PBEsol run on GaSc₅N₆ (No. 187) finished: calculated E_g^dir = 1.511 eV
PBEsol run on WRe (Cmmm), +2% biaxial strain in the (100) plane, other dimensions held finished: average distance from each atom to its closest neighbor = 2.730 angstrom, d_min(W–first shell) = 2.730 angstrom, distance from tungsten to the furthest atom in its first coordination sphere = 2.747 angstrom
WC run on HfTiSi₂ (No. 11), biaxial ε_∥ = -1.2%, (001) plane finished: DOS near E_F (about ±0.2 eV) = 0.283 states/eV per atom
PBE run on Ba₂AlTaO₆ (barium aluminum tantalate) (No. 225) (remark: doubtful) finished: harmonic average of the effective mass of holes over crystal directions = 1.174 m0